Calculated properties

Within TASK, O interstitial near the o-Hf₀.₅Zr₀.₅O₂(100)/a-Al₂O₃ interface (distance to interface 1 = 4.4 Å, in a-Al₂O₃, CN(Al) = 3 at q = 0, CN(Al) = 3 at q = -2) (remark: one site in one model; shallow levels aren't counted; the defect moves or rebonds away from this site; its depth differs with its charge) is found to have a stable charge state with the Fermi level at the VBM of orthorhombic Hf₀.₅Zr₀.₅O₂ of 0.00 e and a stable charge q for E_F at the CBM of orthorhombic Hf₀.₅Zr₀.₅O₂ of -2 e.
Within HISS, an O vacancy with 2 N in place of 2 O beside it near the interface of orthorhombic Hf0.5Zr0.5O2(100) on amorphous SiO2 (located 0.3 Å inside the orthorhombic Hf₀.₅Zr₀.₅O₂ layer from interface 1) (remark: one site in one model; shallow levels aren't counted; the defect moves or rebonds away from this site; includes a wider rearrangement of the stack; a more oxidized form may be more stable) is found to have a stable charge state with the Fermi level at the VBM of orthorhombic Hf₀.₅Zr₀.₅O₂ of 6 e and a stable charge q for E_F at the CBM of orthorhombic Hf₀.₅Zr₀.₅O₂ of -2 e.